According to hybrid DFT (HSE06), O_i (q = 0) in tetragonal InAgMg2Ba [I4mm] (45-atom cell) has a N(E) within ~0.4 eV of EF of 0.572 states/eV per atom.
At the DFT (PBEsol) level, orthorhombic Co2FeMnAs2 [Pmc21] shows a N(E) within ~0.4 eV of EF of 0.679 states/eV per atom, a spin polarization near EF of -43.53 % and a max. atomic spin moment ms of 2.913 μ_B.
According to DFT (r2SCAN), tetragonal Sn3RuY [I4mm] has a N(E) within ~0.4 eV of EF of 0.391 states/eV per atom.
According to DFT (PBEsol), C_B in tetragonal GaRh5Mg2B2 [P4/mbm] (1 in 8) has a N(E) within ~0.4 eV of EF of 0.269 states/eV per atom.
At the HISS level, Y2NiGe6 [Pm] shows a N(E) within ~0.4 eV of EF of 0.195 states/eV per atom.
According to DFT (PBEsol), Ta_Zr (3-fold site) in AlZr3C2 MAX phase [P63/mmc] (1 in 24) has a N(E) within ~0.4 eV of EF of 0.300 states/eV per atom.
At the optPBE-vdW level, Ti4In9Hg [Pm] (far pair) (remark: doubtful: the average over energy may be far from the value at the Fermi level itself, and can even change the other way) shows a N(E) within ~0.4 eV of EF of 0.739 states/eV per atom.
At the OFR2 level, trigonal Zn2Au2YMg [P-3m1] shows a N(E) within ~0.4 eV of EF of 0.459 states/eV per atom.
At the DFT (r2SCAN) level, orthorhombic Co10HfLa [Pmmm] shows a N(E) within ~0.4 eV of EF of 0.893 states/eV per atom, a spin polarization near EF of -61.99 % and a max. atomic spin moment ms of 1.818 μ_B.
At the DFT (PBEsol) level, Y_Ga (q = 0) (next to 5 Ga) in tetragonal Ga6AuY [P4/mmm] (32-atom cell) shows a N(E) within ~0.4 eV of EF of 0.329 states/eV per atom.
According to rVV10, WVS3Se [P3m1] has a N(E) within ~0.4 eV of EF of 0.272 states/eV per atom, a spin polarization near EF of -33.45 % and a max. atomic spin moment ms of 0.796 μ_B.
According to DFT (r2SCAN), Hf6PtSe2 [P31m] has a N(E) within ~0.4 eV of EF of 0.516 states/eV per atom.
According to DFT (PBEsol), triclinic Pd7Sc3 [P-1] has a N(E) within ~0.4 eV of EF of 0.340 states/eV per atom.
At the optPBE-vdW level, Ta_Zr (q = 0) (site 2 of 2) in monoclinic Ta5Zr3C8 [C2/m] (48-atom cell) shows a N(E) within ~0.4 eV of EF of 0.288 states/eV per atom.
At the DFT (PBEsol) level, Hg_Ga in tetragonal GaHf2As3 [P-4m2] (1 in 8) shows a N(E) within ~0.4 eV of EF of 0.343 states/eV per atom.
At the DFT (PBEsol) level, Ta_In (site 2 of 3) in hexagonal In2Pt3 [P63/mmc] (1 in 16) shows a N(E) within ~0.4 eV of EF of 0.280 states/eV per atom.
According to SOGGA, Cu2ZnPbS4 [Pmn21] has a N(E) within ~0.4 eV of EF of 0.412 states/eV per atom.
According to DFT (PBEsol), tetragonal Cu2Y2Mg [P4/mbm] has a N(E) within ~0.4 eV of EF of 0.867 states/eV per atom.
According to DFT (r2SCAN), V_Rh (q = 0) in rhombohedral Rh2La3 [R-3] (30-atom cell) has a N(E) within ~0.4 eV of EF of 0.826 states/eV per atom.
According to r²SCAN-L, orthorhombic GaAl23Cu4Ti4 [Fmmm] has a N(E) within ~0.4 eV of EF of 0.356 states/eV per atom.
At the r²SCAN+D3(BJ) level, rhombohedral Cu3Pt [R-3m] shows a N(E) within ~0.4 eV of EF of 0.336 states/eV per atom.
At the r²SCAN+rVV10 level, V_Cu (q = 0) in rhombohedral AlCuCaBa [R3m] (28-atom cell) shows a N(E) within ~0.4 eV of EF of 0.893 states/eV per atom.
According to r²SCAN+rVV10, Sn_Ga in tetragonal GaCu2Mn [P4/mmm] (1 in 8) has a N(E) within ~0.4 eV of EF of 0.363 states/eV per atom, a spin polarization near EF of -4.20 %, a total spin magnetic moment of the cell of 0.271 μ_B and a max. atomic spin moment ms of 3.656 μ_B.
According to r²SCAN+rVV10, In_W (site 2 of 2) in trigonal W2NbTaSe8 [P3m1] (1 in 8) (remark: doubtful: the cells may differ in a second way, such as a distortion that only some of them made, so their differences needn't come from the stated change) has a N(E) within ~0.4 eV of EF of 0.469 states/eV per atom.